| compound | symmetry | system | method | remark | result |
|---|---|---|---|---|---|
| Ba2Au7Bi | P-4m2 | Sb substituting for Bi, 1 in 4 | DFT-PBEsol | - | mean density of states in a window of roughly ±0.4 eV centred on EF 0.345 states/eV per atom |
| Ba2SrAg | Pnma | - | DFT-HSE06 | doubtful: it includes the strain energy of another functional's geometry | enthalpy of formation -0.1 eV atom⁻¹ |
| Ta4Mo | R-3m | (10-11) surface, 11.5 Å film | TM | doubtful: it includes the strain energy of another functional's geometry | surface energy γ 3.4 J/m^2 |
| Zr3Ti3CoSe2 | P31m, #157 | neutral point defect Co(Zr), 27-atom simulation cell | HSE12 | - | mean density of states in a window of roughly ±0.4 eV centred on EF 0.462 states/eV per atom |
| (010) double perovskite Ca2ScSbO6 surface | - | thickness t = 11.3 Å | DFT-r2SCAN | - | ionization potential 6.4 eV |
| CoAlF6 | R-3 | - | r2SCAN+rVV10 | - | mean density of states in a window of roughly ±0.2 eV centred on EF 0.649 states/eV per atom; spin polarisation of the electronic states near the Fermi level -100 %; largest atomic spin magnetic moment 3.231 Bohr magnetons |
| Ti2VGe2 | P4/mbm, #127 | neutral point defect Ge(V), 30-atom host supercell, chemical potentials taken from the elemental phases | SevenNet-l3i5 (machine-learned potential) | - | energy of formation 1.0 eV |
| (001) YRu4P2 surface | P4_2/mnm, #136 | thickness t = 3.7 Å | vdW-DF2 | - | mean density of states in a window of roughly ±0.2 eV centred on EF 1.079 states/eV per atom |
| MgCd3Te4 | I-42m, #121 | neutral point defect O(i), 40-atom simulation cell | r2SCAN+D4 | - | theoretical largest gap near EF 1.623 eV; theoretical energy of the lowest unoccupied state relative to the highest occupied state 1.623 eV |
| KMnSb | P4/nmm | (100) surface, 4.5 Å film | DFT-PBEsol | not the ground state | mean nearest-neighbour (NN) spacing 2.858 angstrom; film thickness measured between the outermost atomic centers 3.075 angstrom; smallest interatomic separation 2.600 angstrom |
| (001) Sc2Ge surface | P4/nmm, #129 | thickness t = 14.8 Å | r2SCAN+rVV10 | - | surface energy γ 1.1 J/m^2 |
| half-Heusler ZrRuSb | - | point defect Ge(Sb), site fraction 1/8 | DFT-PBEsol | - | mean density of states in a window of roughly ±0.4 eV centred on EF 1.119 states/eV per atom |